Crystal  Space group  Theory  Remark  SnTe–GeTe mixing energy (Fm3̄m endmembers as reference) [meV per atom]
GeSn₃Te₄  Pm3̄m, cubic  DFT-PBEsol  doubtful: the cell and its end members may not have kept one structure  19.99